Simulation summary

We ran r2SCAN+rVV10 with HSE06 band edges on P63mc CdS(11-20) grown on Cmcm Al2TiO5(011) and found that its valence band discontinuity ΔEv (positive if higher in CdS) is 1.91 eV and its conduction band discontinuity ΔEc (positive if higher in CdS) is -0.618 eV.
When Fm-3m Mg2Ge(111) grown on Pnma InSbS3(001) is calculated with r2SCAN+rVV10 with HSE06 band edges, the valence band discontinuity ΔEv (positive if higher in Mg2Ge) is 1.94 eV and the conduction band discontinuity ΔEc (positive if higher in Mg2Ge) is 0.214 eV.
When Fm-3m LiH(100) grown on I4/mmm Ba2ZrO4(001), lattice match 2 is calculated with r2SCAN+rVV10 with HSE06 band edges, the valence band discontinuity ΔEv (positive if higher in LiH) is 0.782 eV and the conduction band discontinuity ΔEc (positive if higher in LiH) is 0.136 eV.
When Cc Cu2GeSe3(010) grown on Fm-3m NaCl(110) is calculated with r2SCAN+rVV10 with HSE06 band edges, the valence band discontinuity ΔEv (positive if higher in Cu2GeSe3) is 3.67 eV and the conduction band discontinuity ΔEc (positive if higher in Cu2GeSe3) is -2.54 eV.
When Cc Ga2Se3(010) grown on Fd-3m Si(110), lattice match 2 is calculated with r2SCAN+rVV10 with HSE06 band edges, the valence band discontinuity ΔEv (positive if higher in Ga2Se3) is -1.04 eV and the conduction band discontinuity ΔEc (positive if higher in Ga2Se3) is -0.0959 eV.
We ran r2SCAN+rVV10 with HSE06 band edges on Fm-3m SnF3(110) grown on F-43m NdPdBi(110) (remark: 4f levels left out) and found that its valence band discontinuity ΔEv (positive if higher in SnF3) is -3.05 eV and its conduction band discontinuity ΔEc (positive if higher in SnF3) is 0.707 eV.
When P-4m2 CdZnTe2(100) [zincblende (110)] on Pnma LaYO3(001) is calculated with r2SCAN+rVV10 with HSE06 band edges, the valence band discontinuity ΔEv (positive if higher in CdZnTe2) is 1.96 eV and the conduction band discontinuity ΔEc (positive if higher in CdZnTe2) is -2.87 eV.
We ran r2SCAN+rVV10 with HSE06 band edges on R-3m BaNiF6(11-20) grown on R-3c Al2O3(0001) and found that its valence band discontinuity ΔEv (positive if higher in BaNiF6) is -2.35 eV and its conduction band discontinuity ΔEc (positive if higher in BaNiF6) is -6.57 eV.
We ran r2SCAN+rVV10 with HSE06 band edges on R-3m Bi2Te2Se(0001) grown on Fm-3m CaF2(111) and found that its valence band discontinuity ΔEv (positive if higher in Bi2Te2Se) is 4.31 eV and its conduction band discontinuity ΔEc (positive if higher in Bi2Te2Se) is -4.89 eV.
When P-3m1 SrMg2Sb2(0001) grown on P63/mmc MoS2(0001) is calculated with r2SCAN+rVV10 with HSE06 band edges, the valence band discontinuity ΔEv (positive if higher in SrMg2Sb2) is 1.18 eV and the conduction band discontinuity ΔEc (positive if higher in SrMg2Sb2) is 1.03 eV.
We ran r2SCAN+rVV10 with HSE06 band edges on Pnnm In4Se3(010) grown on Fm-3m PbF2(110) and found that its valence band discontinuity ΔEv (positive if higher in In4Se3) is 3.64 eV and its conduction band discontinuity ΔEc (positive if higher in In4Se3) is -1.17 eV.
We ran r2SCAN+rVV10 with HSE06 band edges on I-42d AgInSe2(110) on Fm-3m Cs2SnCl6(110) and found that its valence band discontinuity ΔEv (positive if higher in AgInSe2) is 2.95 eV and its conduction band discontinuity ΔEc (positive if higher in AgInSe2) is -0.0915 eV.